DFT results

ωB97X-D3(BJ) gives the initial complex of Mo(CH3)2F4 with Al(CH3)3 on the gas-phase ligand-exchange pathway to Mo(CH3)3F3 + Al(CH3)2F (multiplicity: singlet) a Al-F distance (bond that the reaction forms) of 1.94 Å and a Al-F Mayer bond order (bond that the reaction forms) of 0.32.